- TcCdAg23Sb7O32 in C2: r2SCANh density ρ 7.66 g/cm^3, formation energy ΔEcp relative to the most competing phases 41 meV per atom
- Hf3Mo2Si3 in P63/mcm: r2SCAN density ρ 10.21 g/cm^3, formation energy ΔEcp relative to the most competing phases 64 meV per atom, cohesion energy 6.26 eV atom⁻¹, density of states at the Fermi energy 0.33 per eV per atom
- ilmenite sodium bismuthate: r2SCAN density ρ 6.49 g/cm^3, cohesion energy 3.65 eV atom⁻¹; vs lab value: density = 6.5 g/cm³ (given as relative density)
- Ga2RuCoY2 in Pmc2_1: r2SCAN density ρ 7.10 g/cm^3, formation energy ΔEcp relative to the most competing phases 34 meV per atom, cohesion energy 4.68 eV atom⁻¹, density of states at the Fermi energy 0.61 per eV per atom
- SnNa2GeP2 in Pm: r2SCAN+rVV10 density ρ 3.54 g/cm^3, cohesion energy 3.17 eV atom⁻¹
- Cu8Bi23GdO48 in C2: r2SCAN+U density ρ 8.66 g/cm^3, formation energy ΔEcp relative to the most competing phases 76 meV per atom
- BaB2O4 in Pbcn: r2SCAN+rVV10 density ρ 3.83 g/cm^3, formation energy ΔEcp relative to the most competing phases 35 meV per atom, cohesion energy 6.66 eV atom⁻¹; vs lab value: BaB2O4 (β, R3c): density = 3.85 g/cm³ (single crystal)
- CrWSiO8 in C2221: r2SCAN+rVV10 density ρ 3.84 g/cm^3, formation energy ΔEcp relative to the most competing phases 84 meV per atom, cohesion energy 5.83 eV atom⁻¹
- CuAu-ordered In0.5Ga0.5Sb: r2SCAN+rVV10 density ρ 5.63 g/cm^3, formation energy ΔEcp relative to the most competing phases 18 meV per atom, cohesion energy 2.99 eV atom⁻¹
- c-Zr3N4 in I-43d: r2SCAN density ρ 7.04 g/cm^3, formation energy ΔEcp relative to the most competing phases 61 meV per atom, cohesion energy 6.91 eV atom⁻¹; vs lab value: density = 7.15 g/cm³ (cubic (c-Zr3N4))
- RbAg2TaSe4 in I222: r2SCAN+rVV10 density ρ 5.84 g/cm^3, formation energy ΔEcp relative to the most competing phases 69 meV per atom, cohesion energy 3.99 eV atom⁻¹
- Pt4Sn in I4/m: r2SCAN density ρ 18.45 g/cm^3, cohesion energy 5.39 eV atom⁻¹, density of states at the Fermi energy 0.632 per eV per atom